Computed values

formula, symmetry, theory, density of states within about 0.2 eV of the Fermi level [states/eV per atom]
Hf2As3S, P4mm, DFT-LDA, 0.188